Simulation summary

Compound & Space group & Theory & Remark & Calculated band gap [eV] \\
\hline
tetragonal Ag1 Al1 Se4 Zn2 & I-42m & DD-RSH-CAM with spin-orbit coupling & - & 2.74 \\
monoclinic Cu2 S2 Si1 Te2 Zn1 & C2 & HSE06 & - & 1.63 \\
orthorhombic ordered CdTe0.25S0.75 & Pmn21 & HSE06 & - & 1.93 \\
Tm3Au3Sb4 & I-43d & HSE06 & 4f levels left out & 0.98 \\
orthorhombic Co3 La4 O9 & Pnma & r2SCAN+U & - & 2.45 \\
SrSc2Te4 & Pnma & HSE06 & - & 1.08 \\
tetragonal Be1 Cd1 P4 Sn2 & I-4 & HSE06 & - & 1.59 \\
ScNbNi2Sn2 & R3m & HSE06 & - & 0.64 \\